With r2SCAN+rVV10, we obtain for Ni/H/Si(100)-(2×1) (single Ni adatom, one H per dimer atom) (remark: the adatom is metastable, as it's lower once it enters or rearranges the surface; it lies within the top layers, so is no ordinary adatom) a distance to the nearest Si atom (at its lowest site) of 2.18 Å, a height above the clean surface's outermost atom (at its lowest site) of -1.80 Å, a Bader charge (at its lowest site) of -0.64 e and a magnitude of its Hirshfeld spin moment (at its lowest site) of 0.00 μB. Calculations on a single Ni adatom on clean NiSi(010) (Pnma setting with b as the shortest axis) with r2SCAN+rVV10 (remark: the thin slab distorts; the surface is metastable, as it has a lower form) yield a distance to the nearest Si atom (at the easiest hop's saddle) of 2.13 Å, a height above the clean surface's outermost atom (at the easiest hop's saddle) of 1.08 Å, a Bader charge (at the easiest hop's saddle) of -0.32 e and a magnitude of its Hirshfeld spin moment (at the easiest hop's saddle) of 0.00 μB. With r2SCAN+rVV10, we obtain for an isolated Mo adatom on Cu(111) with 25% Si in the top layer (remark: functionals disagree on its spin; the added element's arrangement is assumed) a distance to the nearest Si atom (at its lowest site) of 2.45 Å, a height above the clean surface's outermost atom (at its lowest site) of 1.95 Å, a Bader charge (at its lowest site) of 0.35 e and a magnitude of its Hirshfeld spin moment (at its lowest site) of 3.82 μB.